Simulation summary

[PBEsol+DMFT] orthorhombic ruthenium diboride: largest lasting moment of a d shell in the paramagnet = 0.000 μB, largest instantaneous moment of a d shell = 1.505 μB, mass enhancement of the quasiparticles = 1.072
[PBEsol+DMFT] Cu2Sb-type manganese aluminum germanide, uniaxial strain ε = +1% along [100]: largest lasting moment of a d shell in the paramagnet = 1.795 μB, largest instantaneous moment of a d shell = 2.485 μB
[PBEsol+DMFT] Ti4InN2S (space group P-6m2), +2.4% biaxial strain in the (11-20) plane: largest lasting moment of a d shell in the paramagnet = 0.131 μB, largest instantaneous moment of a d shell = 1.556 μB, mass enhancement of the quasiparticles = 1.215
[PBEsol+DMFT] Ta6FeSb2 (space group P-62m): largest lasting moment of a d shell in the paramagnet = 0.153 μB, largest instantaneous moment of a d shell = 1.743 μB, mass enhancement of the quasiparticles = 1.049
[PBEsol+DMFT] Fe5Co2Pd (space group I-4m2), +1.5% biaxial strain in the (001) plane, other dimensions held: largest lasting moment of a d shell in the paramagnet = 2.389 μB, largest instantaneous moment of a d shell = 2.675 μB
[PBEsol+DMFT] MnPd5P (space group P4/mmm): largest lasting moment of a d shell in the paramagnet = 4.173 μB, largest instantaneous moment of a d shell = 4.243 μB
[PBEsol+DMFT] HfMoSn2S8 (space group C2/m), (001) in-plane biaxial strain of +1.6%: largest lasting moment of a d shell in the paramagnet = 1.187 μB, largest instantaneous moment of a d shell = 2.045 μB
[PBEsol+DMFT] LaLuCu2O5 (space group Cm), uniaxial strain ε = +3.6% along [010]: largest lasting moment of a d shell in the paramagnet = 0.405 μB, largest instantaneous moment of a d shell = 0.912 μB, mass enhancement of the quasiparticles = 1.886